[r2SCAN+SOC] VMoSb4 [Cm], W substituting for Mo, 1 in 6: average DOS within approximately ±0.4 eV of the Fermi level = 0.479 states/eV per atom
[MACE-MPA-0 (machine-learned potential)] Al1 Co1 Cu4 Pt1 [Pm, #6]: average volume per atom = 12.9 Å^3/atom